With r²SCAN, we obtain for Gd2O2Te in I4/mmm an E_form of -3.20 eV per atom.
Calculations on the (130) facet of rubidium lutetium zinc selenide RbLuZnSe₃ in Cmcm with r²SCAN yield an E_surf of 0.35 J m⁻².